| crystal | symmetry | method | result |
|---|---|---|---|
| CuS3ScSn | P21/m, no. 11 | r2SCAN meta-GGA | mean atoms-in-molecules (AIM) charge on Cu 0.44 e; mean atoms-in-molecules (AIM) charge on Sc 1.85 e; mean atoms-in-molecules (AIM) charge on Sn 1.13 e; mean atoms-in-molecules (AIM) charge on S -1.14 e |
| V3Cr2Mn | P4/mmm | r2SCAN meta-GGA | density of states at the Fermi level 0.71 per eV per atom |
| Cl4F2K2Pd | I4/mmm, no. 139 | r2SCAN meta-GGA | mh* (ab plane) 0.94 m_0 |
| C3Mo2Pr2 | P21/c, no. 14 | r2SCAN meta-GGA | 46 component of the elastic stiffness tensor in Voigt notation 8.7 GPa |
| Al3Er3Ge2Ni | P-62m, no. 189 | r2SCAN meta-GGA | ħω_p 3.21 eV; root-mean-square Fermi velocity 4.35 ×10⁵ m/s; resistivity–mean free path product (ρλ) 23.1 ×10⁻¹⁶ Ω m²; minimum plasma energy ħω_p 2.85 eV; largest principal plasma frequency 3.38 eV; ρλ product along the best axis 20.4 ×10⁻¹⁶ Ω m² |
| Sn2YZn2 | Cmcm, no. 63 | r2SCAN meta-GGA | reflectance dip wavelength 650 nm; reflectance at the local minimum of the reflection spectrum 62 % |
| Ac5RbTe8 | I-4, no. 82 | r2SCAN+rVV10 | mean atomic volume 36.1 Å^3/atom |
| Ba6FGa2N | Fm-3m, no. 225 | r2SCAN+rVV10 | Ga magnetic moment 0.38 μB |
| HfZrTi2N4 | P2/m | r2SCAN meta-GGA | nearest-neighbour bond length d(Ti–N) 2.16 Å; nearest-neighbour bond length d(Hf–N) 2.22 Å; nearest-neighbour bond length d(Zr–N) 2.25 Å |
| Sr2IrGe2 | C2/m | r2SCAN meta-GGA | reflectance at 450 nm 40 %; reflectance at 550 nm 45 %; reflectance at 633 nm 42 %; reflectance at 650 nm 43 % |
| CoSn(PO4)2 | P21/m | r2SCAN+U | magnitude of ms(Co) with SOC 2.59 μB |
| Bi3Se2Te2 | C2/m, no. 12 | r2SCAN+rVV10 | L* (CIELAB colour) 79; CIELAB a* -1; colour coordinate b* -1; CIELAB chroma C* 1 |
| Cl8CsK2Zr | P2/m, no. 10 | HSE06 hybrid DFT | calculated electronic band gap 1.61 eV |
| InRh5Ta4 | P4/mmm, no. 123 | r2SCAN meta-GGA | N(EF) including spin-orbit coupling 0.66 per eV per atom |
| Au6HfSc | Pmm2, no. 25 | r2SCAN meta-GGA | scandium 3d occupation number per atom 1.9; barycentre of the filled part of the Sc 3d band referenced to the Fermi energy -2.87 eV; hafnium 5d occupation number per atom 3.1; barycentre of the filled part of the Hf 5d band referenced to the Fermi energy -3.27 eV; gold 5d occupation number per atom 9.6; barycentre of the filled part of the Au 5d band referenced to the Fermi energy -4.99 eV |
| La(SH)3 | P63/m | r2SCAN meta-GGA | ΔE(VB1–VB2) 0.70 eV |